1. amorphous HfO2 film surface with an areal OH density of 6.7/nm², reaction O-H* + Hf(NEtMe)4 → O-Hf(NEtMe)3* + HNEtMe (Hf(NEtMe)4 = tetrakis(ethylmethylamido)hafnium) at a full inhibitor layer of aniline (bound by aniline + OH* → C6H6N* + H2O; 4.2 per nm²), less one molecule per cell,, simulation cell cross-section 1.19 nm²: r2SCAN+rVV10 (remark: a surface atom is drawn up, over an unknown barrier; an unconfirmed saddle; one patch of a glass that a learned potential made) reacting H-N distance at the transition state 1.20 angstrom, reacting Hf-O distance at the transition state 3.62 angstrom, reacting O-H distance at the transition state 1.32 angstrom, reacting Hf-N distance at the transition state 2.20 angstrom
2. amorphous Si3N4 with 4.3 NH2 and 4.3 NH per nm², reaction N-H* + Hf(NMe2)4 → N-Hf(NMe2)3* + HNMe2 (Hf(NMe2)4 = tetrakis(dimethylamido)hafnium) at a full inhibitor layer of dichlorodimethylsilane (bound by SiMe2Cl2 + H* → SiC2H6Cl* + HCl; 2.6 per nm²), 1.16 nm² cell: r2SCAN+rVV10 (remark: one patch of a glass that a learned potential made; the slab has a lower form) d_short(H-N) of the reacting pairs at the TS 1.04 angstrom, longer of the two H-N distances involved in the reaction at the transition state 2.03 angstrom, d_short(Hf-N) of the reacting pairs at the TS 2.25 angstrom, longer of the two Hf-N distances involved in the reaction at the transition state 3.02 angstrom